Computed values

layered hexagonal phase of GaN with a scandium cation fraction of 45.8%, constrained to stay flat, stress-free, Ga$_{26}$Sc$_{22}$N$_{48}$ SQS supercell, one configuration | HSE06 on r²SCAN+rVV10 geometries (remark: not checked against measurements) | valence-band-edge shift from the wurtzite phase, referenced to the anions: 0.93 eV | CBM offset from the wurtzite phase with alignment at the anions: -0.19 eV
Ti-doped zinc-blende Al$_{0.67}$Sc$_{0.33}$N (6.25% of cation sites) with 2.08% compensating cation vacancies, stress-free, Al$_{28}$Sc$_{16}$Ti$_{3}$N$_{48}$ SQS supercell, one configuration | HSE06 on r²SCAN+rVV10 geometries (remark: not checked against measurements) | valence-band-edge shift from the wurtzite phase, referenced to the anions: 0.25 eV | CBM offset from the wurtzite phase with alignment at the anions: -0.62 eV